Calculated properties

Compound; Space group; Case; Functional; Remark; Result
reaction of [Ge(C2H4NO2)(OH)4]⁻ with C2H5NO2 in water to give [Ge(C2H4NO2)2(OH)3]⁻ and H2O; -; ligand, in any protonation state: glycinate; r2SCAN-D4/SMD//B3LYP-D4 with 12 explicit outer waters; not checked against measurements, and ωB97M-V/SMD's mean absolute error on binding constants is 2.5 log units; log10 equilibrium constant (25 °C) -5.2
a C dangling bond (backed by three C, a C on a Si site of the top layer) with added SH near the interface of SiO2 on the polar faces of 4H-SiC (model 4); -; 1.1 Å into the 4H-SiC from interface 1, the Si face, (0001), of 4H-SiC against SiO2; HSE06; "one site in one model; its depth differs with its charge"; "spin-only total magnetic moment of the supercell, charge state +1 1 μ_B; maximum on-site spin moment from Hirshfeld partitioning, on S, charge state +1 0.66 μ_B"
Al3YN4; Cm; substitutional Be on the Al site, ordered compound, not a random alloy, Wyckoff site 2a, 4 × N at d_avg = 1.92 Å, Δμi = 0 for every element i (relative to the pure element); r2SCAN with HSE06 band edges; not checked against measurements; "E_form (EF at midgap) 2.02 eV; lowest-formation-energy charge state at midgap -1 e"
a shorted capacitor of polar (Pca21) HfO2 (001) between Mo(110) electrodes; -; 8 cation planes thick, bcc Mo strained to fit the film, abrupt single-domain model, polarization counted from cubic fluorite, with 1/2 O removed and 1/2 N added for each outermost cation at its top interface, polarized away from the top interface; PBEsol with a finer k-mesh on r2SCAN+rVV10 geometries; "not checked against measurements; includes any change in the interface's reconstruction"; energy change from the stoichiometric interface (relative to O2 and N2 at 0 K, uncorrected) 1.95 eV per O replaced